Computed values

With PBEsol on rescaled r2SCAN geometries, we obtain for a free-standing 1.3 nm thick (0001) film of TaN (tantalum mononitride) (P-6m2, #187) (9 atomic layers, both faces Ta-terminated, with 6.7 O atoms/nm² adsorbed in an ordered layer on the top face) (remark: not checked against measurements) an adsorption energy per O atom (against ½ O2, negative if bound, without zero-point energy) of -5.55 eV.
Calculations on a free-standing 0.62 nm thick (010) film of TiSi2 (titanium disilicide) (Fddd, #70) (with a the shortest axis and c the longest, 9 atomic layers, both faces Si-terminated and cut 0.72 Å above the next Ti layer, with 4.9 O atoms/nm² adsorbed in an ordered layer on the top face) with DFT-r2SCAN (remark: not checked against measurements) yield an adsorption energy per O atom (against ½ O2, negative if bound, without zero-point energy) of -4.08 eV.
With DFT-r2SCAN, we obtain for a free-standing 3.1 nm thick (111) film of Cu (copper) (Fm-3m, #225) (15 atomic layers, with 9 O atoms/nm² adsorbed in an ordered layer on the top face) (remark: not checked against measurements; magnetic here, unlike the bulk, perhaps spuriously) an adsorption energy per O atom (against ½ O2, negative if bound, without zero-point energy) of -1.16 eV.